Calculated properties

r2SCAN meta-GGA run on PtBaAs2O5 (Pnma, No. 62) finished: enthalpy of formation = -1.71 eV/atom
r2SCAN+rVV10 run on Ag5PO4 (P-1, No. 2) finished: density = 7.38 g cm⁻³, decomposition energy (negative if stable) = 35 meV atom⁻¹, cohesive energy of the solid = 4.05 eV/atom, total DOS at the Fermi energy = 0.08 per eV per atom
r2SCAN meta-GGA run on GaZr2C MAX phase finished: volume per atom = 17.0 Å^3/atom
r2SCAN+rVV10 run on BiSnCdAgSr2 (P3m1, No. 156) finished: volume per atom = 28.7 Å^3/atom
r2SCAN+rVV10 run on VInTe3 (Pnma, No. 62) (remark: the magnetic order is undecided) finished: net magnetization = 0.40 μ_B/atom
r2SCAN meta-GGA run on MnLiTe2 (Pnnm, No. 58) finished: density = 5.44 g cm⁻³, decomposition energy (negative if stable) = 26 meV atom⁻¹, cohesive energy of the solid = 3.06 eV/atom, total DOS at the Fermi energy = 0.18 per eV per atom
r2SCAN+rVV10 run on Re3HSe4 (Cmcm, No. 63) finished: density = 8.92 g cm⁻³, decomposition energy (negative if stable) = -43 meV atom⁻¹, cohesive energy of the solid = 5.03 eV/atom
r2SCAN+U run on Cu2CoScO5 (P63mc) finished: volume per atom = 11.2 Å^3/atom
spin-polarised G₀W₀@HSE06 run on MoIn3O6 (R3, No. 146), start: HSE06 finished: energy of the lowest unoccupied d state relative to the CBM (G0W0 on HSE06) = 2.43 eV
r2SCAN meta-GGA run on BaZnAs2O5 (Cmcm) finished: volume per atom = 16.5 Å^3/atom
the learned potential PET-MAD, at its own relaxed structure and not DFT's run on AlSrO2F (P21/m, No. 11) finished: volume V after geometry optimisation with a machine-learned force field = 12.77 Å^3/atom, MLIP formation energy (MLIP-relaxed structures) = -3.532 eV/atom, MLIP energy above competing phases (MLIP-relaxed structures) = 92 meV atom⁻¹
r2SCAN meta-GGA run on Pt9Si (P-62m, No. 189) finished: volume per atom = 16.0 Å^3/atom
r2SCAN meta-GGA run on Cr5VTa2Ti (Imm2, No. 44) finished: B_0 = 236 GPa
r2SCAN meta-GGA run on GaZrSi2 (Cmcm, No. 63) finished: enthalpy of formation = -0.42 eV/atom
r2SCAN meta-GGA run on TiCrSrO6 (P-1, No. 2) finished: enthalpy of formation = -2.76 eV/atom
r2SCAN+D4 run on SiF4 (I-43m) finished: density = 2.34 g cm⁻³, decomposition energy (negative if stable) = -3342 meV atom⁻¹; vs experiment: density 2.12 g/cm³ (cubic)
r2SCAN meta-GGA run on TaTi3C4 (Pm-3m, No. 221) finished: density = 7.43 g cm⁻³, decomposition energy (negative if stable) = 0 meV atom⁻¹, cohesive energy of the solid = 7.52 eV/atom, total DOS at the Fermi energy = 0.21 per eV per atom
r2SCAN meta-GGA run on SnRu2Lu(311) slab (Fm-3m, No. 225) finished: surface energy σ = 1.77 J/m²
r2SCAN+rVV10 run on tricopper silicide (Cu3Si) (Pmmn, No. 59) finished: volume per atom = 11.5 Å^3/atom
r2SCAN+U run on Magnéli phase Ti6O11 finished: density = 4.24 g cm⁻³, decomposition energy (negative if stable) = 4 meV atom⁻¹
HSE06 hybrid DFT run on FeSc3O6 (Pna21) finished: calculated energy band gap = 4.51 eV
r2SCAN meta-GGA run on YLaH4 (I41/amd, No. 141) (remark: the crystal is unstable) finished: decomposition energy per H2 released = 2.10 eV per molecule
PBEsol+DMFT at 600 K with U = 9.5 eV and a fixed double counting, paramagnetic run on AuNi3S4 (R-3m, No. 166), u: 9.5, double counting: fixed, bands: pbesol, kelvin: 600 finished: DMFT-calculated electronic gap of the paramagnet = 0.0 eV, DMFT mass enhancement 1/Z = 1.57, Sommerfeld coefficient γ per formula unit from DMFT = 22.1 mJ/(mol K²), max. long-lived local moment m_z (DMFT, PM phase) = 0.32 Bohr magnetons, largest instantaneous local magnetic moment along one axis from DMFT = 1.14 Bohr magnetons
r2SCAN meta-GGA run on Sr3O2 (Cmcm, No. 63) finished: net magnetization = 0.00 μ_B/atom
r2SCAN meta-GGA run on CuGeNbO5 (P21/c, No. 14), non-spin-polarized finished: volume per atom = 12.7 Å^3/atom
r2SCAN meta-GGA run on W2Fe21B6 (Fm-3m) finished: enthalpy of formation = -0.11 eV/atom
r2SCAN+rVV10 run on scandium triiodide (ScI3) (P21/c, No. 14) finished: enthalpy of formation = -1.21 eV/atom; vs experiment: ScI3 (FeCl3 type, R-3): formation enthalpy -552 kJ/mol (298 K)
r2SCAN+rVV10 run on Ag2GaIO6 (R-3), (10-11) surface finished: work function φ = 5.24 eV
r2SCAN+rVV10 run on wurtzite LiBr (P63mc) finished: modulus of elasticity in shear = 7 GPa, elastic modulus = 19 GPa; vs experiment: LiBr (NaCl structure, Fm-3m): Young's modulus 37.67 GPa (polycrystal, 298 K, Voigt-Reuss-Hill average of single-crystal constants, from single-crystal elastic constants); LiBr (rock salt, Fm-3m): shear modulus 15.06 GPa (295 K, Hill average of single-crystal elastic constants, ultrasonic pulse)
PBEsol+DMFT at 600 K with a fixed double counting, paramagnetic run on Y3FeC4 (Immm), double counting: fixed, bands: pbesol, kelvin: 600 finished: DMFT-calculated electronic gap of the paramagnet = 0.0 eV, DMFT mass enhancement 1/Z = 1.48, Sommerfeld coefficient γ per formula unit from DMFT = 13.7 mJ/(mol K²), max. long-lived local moment m_z (DMFT, PM phase) = 0.74 Bohr magnetons, largest instantaneous local magnetic moment along one axis from DMFT = 1.93 Bohr magnetons
r2SCAN meta-GGA run on spinel Ni2CuS4 finished: net magnetization = 0.14 μ_B/atom
r2SCAN meta-GGA run on LuRbSb2O7 (Ima2, No. 46) finished: B_0 = 145 GPa